Calculated properties

Formula, Symmetry, Case, Theory, Result
monoclinic As2Se3, P21/c, "B on As's site, on the 4e site with 3 Se neighbours at a mean 2.42 Å", DD-RSH-CAM, "d_min(B–Se), q = 0 1.94 angstrom; Δr(B) from the lattice site, q = 0 0.96 angstrom; d_min(B–Se), q = -2 1.99 angstrom; Δr(B) from the lattice site, q = -2 0.79 angstrom"
cristobalite-like GeSe2, I-42d, interstitial B, r2SCAN+rVV10, "d_min(B–Se), q = 0 1.91 angstrom; d_min(B–Se), q = -1 1.91 angstrom"
wurtzite CdSe, P63mc, interstitial B, r2SCAN+rVV10, "d_min(B–Se), q = +3 1.98 angstrom; d_min(B–Se), q = +1 2.10 angstrom; d_min(B–Se), q = 0 1.88 angstrom"